Cs2RbLuH6 (Fm-3m) (gap: HSE06, wavelength: 589, thickness: 500) was studied in r2SCAN meta-GGA, where its theoretical Kane energy at the minimum direct band gap equals 1.97 eV.

Within r²SCANh, TlLu15Bi16O48 (R3) is found to have an atomic volume of 15 A^3/atom.

La10Al2N5 (P4/mmm) was studied in r2SCAN meta-GGA, where its formation energy per atom equals -1.0 eV atom⁻¹.

the Cu3Au-type Ni3Pt (211) surface was studied in r2SCAN meta-GGA, where its surface energy per unit area equals 2.2 J m-2.

Within HSE06 hybrid DFT, BaCaSc2O5 (P4/mmm) is found to have a net spin moment of 0.0 μ_B/atom.

Within r²SCAN+rVV10, the Ti6TeS14 (0001) surface (R-3) is found to have a valence band maximum below the vacuum level of 6.4 eV.

Within DFT (PBEsol), Heusler Pd2HfSn is found to have an atomic volume of 17 A^3/atom.

Th2N2Po (I4/mmm) was studied in an optimally tuned hybrid with spin-orbit coupling, where its theoretical VBM–CBM gap equals 1.4 eV.

Sr7LaMn8Se8O48 (P1) was studied in r²SCAN+U (remark: the magnetic order is undecided), where its largest atom-resolved magnetic moment equals 3.31 μ_B.

Zn2Mn3O8 (P4332) was studied in HSE06 hybrid DFT, where its formation energy per atom equals -1.6 eV atom⁻¹.

Within HSE06 hybrid DFT, RhTaO4 (I4_1md) is found to have a formation energy per atom of -2.1 eV atom⁻¹.

Within r2SCAN meta-GGA, Sc5Ta2C6Br (R-3m) is found to have a density of 6.61 g cm⁻³, a signed distance to the hull of all other phases (positive above) of 41 meV per atom, an atomisation energy per atom of 6.82 eV atom⁻¹ and a DOS at the Fermi level of 0.09 per eV per atom.

the NiPtCuIn (111) surface (Pmmm) (spin polarization neglected) was studied in r2SCAN meta-GGA, where its surface energy per unit area equals 1.4 J m-2.

Within HSE06 hybrid DFT, MgSnO2(OH)2 (Pm) is found to have a theoretical smallest direct band-gap energy Eg,dir of 4.73 eV.

A neutral nitrogen vacancy defect in Zr3Re10N20 (Pnnm) was studied in r2SCAN meta-GGA, where its change in net spin moment caused by a single vacancy equals 0.00 μ_B.

Within r²SCAN+U, WSi2O6 (C2/c) (remark: the crystal is unstable) is found to have a decomposition energy per O2 released of 5.21 eV per molecule.

Within r2SCAN meta-GGA, Cs2Ba2Ca3H8S2 (I4/mmm) is found to have a theoretical VBM–CBM gap of 3.0 eV.

SrNi2Al3 (Cmcm) was studied in r2SCAN meta-GGA, where its density equals 4.58 g cm⁻³, its signed distance to the hull of all other phases (positive above) equals 15 meV per atom, its atomisation energy per atom equals 4.17 eV atom⁻¹ and its DOS at the Fermi level equals 0.44 per eV per atom.

Within DFT (PBEsol), orthorhombic Pb3O4 (Pbam) is found to have a net spin moment of 0.0 μ_B/atom.

Within r2SCAN meta-GGA, Sc4TiN4 (I4/m) is found to have a density of 4.26 g cm⁻³, a signed distance to the hull of all other phases (positive above) of 69 meV per atom, an atomisation energy per atom of 6.32 eV atom⁻¹ and a DOS at the Fermi level of 0.34 per eV per atom.

Within r2SCAN meta-GGA, Sr3Mg4ON4 (C2/m) is found to have a density of 4.00 g cm⁻³, a signed distance to the hull of all other phases (positive above) of 31 meV per atom and an atomisation energy per atom of 4.04 eV atom⁻¹.

Within r2SCAN meta-GGA, Yb4Ta6C9 (P2/m) is found to have a theoretical VBM–CBM gap of 0.0 eV.

Within r²SCAN+rVV10, Ag6BiO8 (Fm-3m) is found to have a net spin moment of 0.0 μ_B/atom.

The (11-20) surface of HfRu3Al2 (P-3m1) was studied in r2SCAN meta-GGA (remark: on (11−20), with the saddle 0.30 eV below the gas), where its ΔE‡_diss from N2(g) (r²SCAN) equals 0.00 eV.